First-principles data

When a (101̄)-oriented surface of sodium cuprate(III) (space group C2/m) is calculated with r2SCAN, the E_surf is 0.34 J m-2.
When a (101̄1)-oriented surface of Mn₃Ge₂ (space group R3̄m) is calculated with r2SCAN, the E_surf is 1.26 J m-2.
When a (101̄3)-oriented surface of AlFeLiH₆ (space group P6₃) (no spin) is calculated with r2SCAN (remark: perhaps lowered by a distortion), the E_surf is 0.79 J m-2.
We ran r2SCAN+rVV10 on a (012)-oriented surface of AlCuTeSe (space group I2₁2₁2₁) and found that its E_surf is 0.56 J m-2.
We ran r2SCAN on a (213)-oriented surface of Cu₃AsTe₄ (space group I4̄2m) and found that its E_surf is 0.34 J m-2.
We ran r2SCAN on a (001)-oriented surface of strontium dialuminate (space group C2/c) and found that its E_surf is 1.47 J m-2.
We ran r2SCAN on the (102) surface of Li2Sr2Nb3O10 (space group I4/mmm) and found that its E_surf is 1.10 J m-2.
When a (021)-oriented surface of elemental phosphorus (space group C2/m) is calculated with r2SCAN+D4, the E_surf is 0.14 J m-2.
When a (101̄0)-oriented surface of Al₃Ag₂La (space group P6/mmm) is calculated with r2SCAN, the E_surf is 1.04 J m-2.
When a (011̄)-oriented surface of WTa₃Ti₂ (space group P1̄) is calculated with r2SCAN, the E_surf is 2.49 J m-2.
When the (10-12) surface of V3C (space group P6322) is calculated with r2SCAN, the E_surf is 3.06 J m-2.
We ran r2SCAN on a (101̄2)-oriented surface of AuCaSb (space group P6₃mc) and found that its E_surf is 0.62 J m-2.
We ran r2SCAN+U on the (11-22) surface of SrMn2F6 (space group P-31m) and found that its E_surf is 0.54 J m-2.
We ran r2SCAN on the (110) surface of Fe5Al4Si (space group P4/mmm) and found that its E_surf is 1.78 J m-2.
We ran r2SCAN+rVV10 on the (310) surface of Sn3Se4 (space group Cmmm) and found that its E_surf is 0.27 J m-2.
When a (0001)-oriented surface of PbSb2O6-type manganese(II) antimonate is calculated with r2SCAN+U, the E_surf is 0.70 J m-2.
When the (210) surface of HfCoSi (space group Pnma) is calculated with r2SCAN, the E_surf is 2.28 J m-2.
We ran r2SCAN on a (221)-oriented surface of CoV (space group Pm3̄m) and found that its E_surf is 3.01 J m-2.
When a (101̄1)-oriented surface of YKTe₂ (space group R3̄m) is calculated with r2SCAN+rVV10, the E_surf is 0.55 J m-2.
When a (111)-oriented surface of A15 IrMo₃ is calculated with r2SCAN, the E_surf is 3.05 J m-2.
When the (110) surface of L12 Cu3Au (space group Pm-3m) is calculated with r2SCAN, the E_surf is 1.54 J m-2.
We ran r2SCAN on a (145̄0)-oriented surface of potassium hexafluoroarsenate(V) (space group R3̄) and found that its E_surf is 0.14 J m-2.
We ran PBEsol on a (100)-oriented surface of Ni₄Ti₄Ge₇ (space group I4/mmm) (no spin) and found that its E_surf is 1.61 J m-2.
We ran r2SCAN+rVV10 on a (103)-oriented surface of GaZn₂NaSe₄ (space group I4̄) and found that its E_surf is 0.49 J m-2.